Simulation summary

When the reaction [C4H9S]* + Ru(tmm)(CO)3 → [C4H9S]Ru(tmm)(CO)2* + CO (Ru(tmm)(CO)3 = tricarbonyl(trimethylenemethane)ruthenium) at a full inhibitor layer of butanethiol (bound by BuSH + F* → C4H9S* + HF; 4.2 per nm²) on amorphous HfO2 with 6.7 F per nm² (1.19 nm² cell) is calculated with HSE06-D3(BJ)//r²SCAN+rVV10 (remark: not checked against measurements; an unconfirmed saddle; one patch of a glass that a learned potential made; the slab has a lower form), the energy of the transition state with respect to the separated reactants is 1.65 eV and the barrier height measured from the adsorbed state is 2.33 eV.
When MoO2Cl2 adsorbed on a full inhibitor layer of benzoic acid (bound by PhCOOH + OH* → C7H5O2* + H2O; 3.4 per nm²), less one molecule per cell, on amorphous SiO2 with 4.1 OH/nm² (surface cell area 1.45 nm²) is calculated with transition-state theory on optB88-vdW//r²SCAN+rVV10 (remark: not checked against measurements; one patch of a glass that a learned potential made; the slab has a lower form; with estimated vibrations), the Arrhenius parameter E_a of molecular desorption at 400 °C is 1.03 eV.
When the reaction [C5H7N2]* + Mo(CO)6 → [C5H7N2]Mo(CO)5* + CO at a full inhibitor layer of 1,3-dimethylimidazol-2-ylidene (bound by IMe → C5H7N2* + ½ H2; 3.4 per nm²) on pristine TiN(100) (surface cell area 1.78 nm²) is calculated with optB88-vdW//r²SCAN+rVV10 (remark: not checked against measurements; from a constrained structure, not a true saddle), the energy of the transition state with respect to the separated reactants is 2.49 eV.
We ran r²SCAN+rVV10 on WF6 adsorbed on a full inhibitor layer of bis(dimethylamino)dimethylsilane (bound by SiMe2(NMe2)2 → SiC4H12N* + C2H6N*; 1.3 per nm²), less one molecule per cell, on clean W(110) (surface cell area 1.48 nm²) and found that its d(F_ads–W_surf), shortest is 2.07 Å, its interatomic distance of the closest molecule–surface tungsten–tungsten pair is 2.57 Å, its precursor W height relative to the top of the undisturbed layer (highest heavy atom) is -1.4 Å and its net Bader charge on the adsorbed molecule is -1.89 e.
We ran transition-state theory on r²SCAN+rVV10 on hydridodimethylaluminium adsorbed on a full inhibitor layer of aniline (bound by aniline → C6H6N* + ½ H2; 5.4 per nm²), less one molecule per cell, on clean Cu(111) (surface cell area 1.48 nm², p = 10 Pa) (remark: not checked against measurements; with estimated vibrations) and found that its log10 θ_mol,eq (fractional, non-reactive) at 250 °C is -6.8.
When the reaction Hf(NMe2)4 → Hf(NMe2)3* + NMe2* (Hf(NMe2)4 = tetrakis(dimethylamido)hafnium) at a full inhibitor layer of butyltrihydroxysilane (bound by Si(nBu)(OH)3 → SiC4H11O3* + ½ H2; 5.1 per nm²), less one molecule per cell, on clean Ru(0001) (surface cell area 1.57 nm², p = 10 Pa) is calculated with transition-state theory on optB88-vdW//r²SCAN+rVV10 (remark: not checked against measurements; from a constrained structure, not a true saddle; the reference layer relaxed to a lower form; with estimated vibrations), the log10(k/s⁻¹) from the adsorbed state at 250 °C is -31.6.